HfZrO4 in P-4m2, No. 115 | LDA | one-third of the trace of the high-frequency dielectric tensor 5.311 | directionally averaged long-wavelength refractive index 2.304 | birefringence (ne − no) -0.112
CaSO4 in F-43m, No. 216 | r²SCAN | one-third of the trace of the high-frequency dielectric tensor 1.776 | directionally averaged long-wavelength refractive index 1.333 | birefringence (ne − no) 0.000 [measured: CaSO4 (anhydrite, Cmcm): electronic permittivity 2.5 (polycrystal, optical frequencies), size of the birefringence 0.044 (at 589 nm); CaSO4 (phase not stated): refractive index 1.57 (single crystal, visible region)]
BeZnSeTe in P3m1, No. 156, +0.75% biaxial strain in the (0001) plane | GGA-PBE (remark: doubtful) | one-third of the trace of the high-frequency dielectric tensor 7.275
YScGaN3 in I4mm, No. 107 | GGA-PBEsol (remark: doubtful) | one-third of the trace of the high-frequency dielectric tensor 12.35 | directionally averaged long-wavelength refractive index 3.514
YSc2Al3N6 in C2/m, No. 12, -2% biaxial strain in the (001) plane | GGA-PBEsol | one-third of the trace of the high-frequency dielectric tensor 8.105 | directionally averaged long-wavelength refractive index 2.847
cubic SrSnO3 in Pm-3m, on the lattice of BaSnO3 | GGA-PBEsol | one-third of the trace of the high-frequency dielectric tensor 4.597 | directionally averaged long-wavelength refractive index 2.144 | birefringence (ne − no) 0.000
KInF4 in I-4m2, No. 119, on the lattice of KGaF4 | r²SCAN | one-third of the trace of the high-frequency dielectric tensor 2.068
SiO2 in P6_322, No. 182 | GGA-PBE | one-third of the trace of the high-frequency dielectric tensor 2.157 [measured: SiO2 (amorphous): electronic permittivity 2.15 (high-frequency dielectric constant)]
BiCl3 in Pm-3m, No. 221, +2% biaxial strain in the (001) plane | GGA-PBEsol (remark: doubtful: the k-mesh, or the interpolation on it, may be too coarse) | one-third of the trace of the high-frequency dielectric tensor 5.042 | directionally averaged long-wavelength refractive index 2.245
In2AlP2As in Imm2, No. 44, -1% uniaxial strain along [010] | GGA-PBEsol (remark: doubtful) | one-third of the trace of the high-frequency dielectric tensor 10.85 | directionally averaged long-wavelength refractive index 3.294
AlGa3P4 in P-43m, No. 215, -2.4% biaxial strain in the (001) plane | GGA-PBEsol (remark: doubtful) | one-third of the trace of the high-frequency dielectric tensor 9.948 | directionally averaged long-wavelength refractive index 3.154
tetragonal BaTiO3 in P4mm, No. 99, -0.75% biaxial strain in the (001) plane | LDA | one-third of the trace of the high-frequency dielectric tensor 6.187 | directionally averaged long-wavelength refractive index 2.487 | birefringence (ne − no) -0.161 [measured: unstrained BaTiO3 (P4mm): electronic permittivity 5.76 (square of refractive index); unstrained BaTiO3 (perovskite, P4mm): refractive index 2.4; unstrained BaTiO3 (tetragonal, P4mm): size of the birefringence 0.073 (single crystal, 293 K, average of four crystals, optically negative)]